First-principles data

r²SCAN gives a neutral O interstitial in VCr3 (space group P4/mmm) (32-atom cell, V-rich) a formation energy of -1.3 eV.

GFN1-xTB (tight binding) gives Bi on the W site (site 1 of 3) in NbW3Se7Te (space group P3m1) (on 1 of 9 sublattice sites) a density of states within about 0.4 eV of the Fermi level of 0.410 states/eV per atom.

rVV10 gives a sheet of VPtS4 (space group C2/m) (1 layer) a formation energy of -0.6 eV/atom.

SCAN+rVV10 gives a neutral Li-on-Cd antisite in RbLiCdS2 (space group I-4m2) (25-atom cell) (remark: doubtful: the moment doesn't fit the electron count, so bands are partly filled on this k-mesh) a net spin moment of the cell of 0.710 μB and a largest spin moment on one atom of 0.058 μB.

r²SCAN predicts that the (110) surface of HgZnTe2 (space group I-42d) (13.4 Å film) has a computed smallest direct gap of 1.212 eV.

r²SCAN gives Ru on the Fe site in Mg2FeTaO6 (space group R3) (on 1 of 4 sublattice sites) (remark: not the ground state) a net spin moment of the cell of 16 μB and a largest spin moment on one atom of 3.988 μB.

HSE predicts that neutral interstitial C in WPt12 (space group Im-3) (periodic cell with 26 atoms) has a density of states within about 0.4 eV of the Fermi level of 0.684 states/eV per atom.

HSE gives Pb on the Ga site in D019 PuGa3 (on 1 of 18 sublattice sites) (remark: not the ground state; doubtful: the result may have an error that comes from the set-up or the analysis) a largest spin moment on one atom of 4.746 μB.

r²SCAN gives InGaAs2 (space group R-3m) a density of states within about 0.2 eV of the Fermi level of 0.528 states/eV per atom and a mean Fermi velocity of 7.597 10⁵ m/s.

r²SCAN gives 1T-PtS2 (space group P-3m1) a computed widest gap near the Fermi level of 0.872 eV and a computed gap between filled and empty levels of 0.872 eV. As measured, it has a band gap of 0.95 eV.

PET-MAD-S 1.6 (machine-learned potential) predicts that a neutral Mg monovacancy in MgZnGa6 (space group P4/mmm) (relative to the pure elements, supercell of 32 atoms) has a formation energy of 0.5 eV.

r2SCAN+SOC gives a neutral H interstitial in La3GaO (space group P4/mmm) (25-atom cell) a density of states within about 0.4 eV of the Fermi level of 0.791 states/eV per atom.

GGA-PBEsol predicts that Pb substituting for As in LaPtAs (space group P63/mmc) (1 in 12) has a density of states within about 0.4 eV of the Fermi level of 0.316 states/eV per atom.

DD-r2SCANH predicts that a neutral F interstitial in FrTl2F7 (space group Cmmm) (30-atom cell) (remark: doubtful) has a computed widest gap near the Fermi level of 5.012 eV.

EV93 predicts that a Sc5BiTe4(010) slab (space group Immm) (5.8 Å slab) has a density of states within about 0.2 eV of the Fermi level of 0.778 states/eV per atom.

r2SCAN+SOC predicts that In on the Zn site in AuCu2Zn (space group Pmm2) (on 1 of 8 sublattice sites) (remark: doubtful: it includes the strain energy of another functional's geometry) has a substitution energy of 0.5 eV.

r2SCAN+rVV10 gives Hf2Ta3Si4 (space group P21/c) a density of states within about 0.4 eV of the Fermi level of 0.327 states/eV per atom.

r²SCAN predicts that Ba4BO7 (space group P1) (dopants far apart) (remark: doubtful: the cell, or its vacuum, may be too small for this result) has an interaction energy of the pair (negative for attraction) of -0.673 eV.

HSE predicts that a Sc3S2(0001) slab (space group R-3c) (8.8 Å slab) has a density of states within about 0.2 eV of the Fermi level of 0.806 states/eV per atom.

r²SCAN gives a Rb2NaRhF6(110) slab (space group Fm-3m) (9.0 Å slab) a computed smallest direct gap of 1.955 eV.

HSE gives As on the O site in CdO (space group Fm-3m) (on 1 of 16 sublattice sites) a density of states within about 0.4 eV of the Fermi level of 0.216 states/eV per atom.

r²SCAN predicts that Ti5Mn4Cu (space group P4/mmm) (remark: doubtful) has a volume of 14 Å³/atom.

WC predicts that B2 RhIn has a density of states within about 0.4 eV of the Fermi level of 0.517 states/eV per atom.

GGA-PBEsol gives a neutral O interstitial in Bi3TaO7 (space group C2221) (44-atom cell) a computed widest gap near the Fermi level of 2.429 eV and a computed gap between filled and empty levels of 2.429 eV.